Calculated properties

With r2SCAN+D3(BJ), we obtain for sulfur-site phosphorus (P$_{S}$) (next to 2 Mo and 1 V) in V$_{2}$TiMoS$_{8}$ (space group Pmm2) (with 6.25% phosphorus) a unit-cell parameter a of 3.216 Å, a b-axis length of 11.81 Å, a unit cell dimension c of 5.602 Å, a mean dopant-site bond length (CN = 3) of 2.383 Å and a change in average atomic volume of -0.403 %. Calculations on NiFe (space group P2/m) with PBEsol yield a unit-cell parameter a of 4.320 Å, a b-axis length of 2.472 Å, a unit cell dimension c of 6.065 Å, a calculated density of 8.809 g cm⁻³, an avg. NN distance r$_{NN}$ of 2.451 Å and a mean interatomic distance between iron and its 12 nearest neighbouring atoms of 2.485 Å. As measured, NiFe (tetrataenite, P4/mmm) has a density of 8.275 g/cm³ (calculated from cell).